Simulation summary

formula; symmetry; system; theory; result
hexagonal Mn2Co3Si; P6_3/mmc, no. 194; -; DFT-r2SCAN; magnetic moment 2.08 Bohr magnetons per atom
hexagonal Hf3Co2Au3; P-62m, no. 189; -; DFT-r2SCAN; "modulus of elasticity in shear 73 GPa; Young's modulus 191 GPa"
trigonal KP3O8; P-3, no. 147; -; DFT-HSE06; theoretical E_g^dir 7.42 eV
cubic TiFeCoGe; F-43m, no. 216; -; DFT-r2SCAN; formation energy -0.38 eV/atom
Ag4Ga3Ru(SO4)8; C2/m; -; r²SCANh; "density 4.22 g/cm^3; E_hull (compound itself excluded from the hull) -7 meV atom⁻¹"
Th3Cu4P4O2; I4/mmm; (107) surface; DFT-r2SCAN; surface energy σ 0.95 J/m2
monoclinic Zr6As2O; C2/m, no. 12; -; DFT-r2SCAN; magnetic moment 0.00 Bohr magnetons per atom
triclinic ordered Hf0.25Zr0.75O2; P1, no. 1; -; DD-r²SCANH with spin-orbit coupling; offset of the lowest direct gap above the band gap computed with DD-r²SCANH 0.21 eV
ZnSc2O4; Fd-3m; -; r²SCAN+rVV10; "density 4.42 g/cm^3; E_hull (compound itself excluded from the hull) 40 meV atom⁻¹; atomization energy per atom 6.29 eV/atom"
monoclinic Hf2CuGa3; Cm, no. 8; -; DFT-r2SCAN; "density 10.65 g/cm^3; E_hull (compound itself excluded from the hull) -4 meV atom⁻¹; atomization energy per atom 4.68 eV/atom; total DOS at the Fermi energy 0.33 per eV per atom"
TlAuBr4; C2/c; (112) surface; r²SCAN+rVV10; surface energy σ 0.23 J/m2
monoclinic Gd4CCl5; C2/m, no. 12; -; DFT-HSE06; theoretical bandgap energy 0.00 eV